Computed values

With MACE-MPA-0 (machine-learned potential), we obtain for Mn2FeAl [P4/mmm] (remark: doubtful: it relaxed to a cell whose proportions differ from the given one's by over 8%) a formation energy per atom of -0.14 eV per atom.
Experimentally, ZnTiO3 (R-3) has a formation enthalpy of -309.1 kcal/mol, or -2.681 eV/atom (298 K). With MACE-MPA-0 (machine-learned potential), we obtain for ZnTiO3 (zinc metatitanate) [P-1] a formation energy per atom of -2.48 eV per atom.
Calculations on ordered Si0.5Ge0.125Sn0.375 [Amm2] with r²SCAN yield a formation energy per atom of 0.15 eV per atom.
Experimentally, AgSbS2 (phase not stated) has a formation enthalpy of -103 kJ/mol (298 K, EMF). With SevenNet-0+D3(BJ) (machine-learned potential), we obtain for AgSbS2 (silver antimony sulfide) [Pnma] a formation energy per atom of -0.27 eV per atom.
Calculations on Ta3NbPt [Cm] with GGA-PBEsol yield a formation energy per atom of -0.21 eV per atom.
Calculations on ordered Ta0.25Nb0.75W0.5Mo0.5 [I4mm] with r²SCAN yield a formation energy per atom of -0.10 eV per atom.
Calculations on Sr2PtAl2Ga [P-6m2] with BLYP yield a formation energy per atom of -0.83 eV per atom.
Calculations on Hf2CrN3 [Immm] with AM05 (remark: doubtful: it includes the strain energy of another functional's geometry) yield a formation energy per atom of -1.37 eV per atom.
Calculations on ordered LaMg0.5Cd0.5 [P4/mmm] with PET-OMat-S (machine-learned potential) yield a formation energy per atom of -0.23 eV per atom.
Calculations on Hf3SSe5 [P3m1] with rVV10 yield a formation energy per atom of -1.34 eV per atom.
Calculations on WSnS2Se2 [P-6m2] with RPA@r²SCAN yield a formation energy per atom of -0.35 eV per atom.
With SCAN, we obtain for Al4N3Sb [Pmm2] (remark: doubtful: it includes the strain energy of another functional's geometry) a formation energy per atom of -0.95 eV per atom.
With LDA, we obtain for InGa5As3Sb3 [P3m1] (remark: doubtful: it includes the strain energy of another functional's geometry) a formation energy per atom of -0.17 eV per atom.
With GGA-PBEsol, we obtain for TiNbCN [P4/mmm] a formation energy per atom of -1.24 eV per atom.
With r²SCAN+SOC, we obtain for Cu5Mg [R32] a formation energy per atom of 0.00 eV per atom.
With GGA-PBEsol, we obtain for Ta3Nb4 [I4/mmm] a formation energy per atom of 0.00 eV per atom.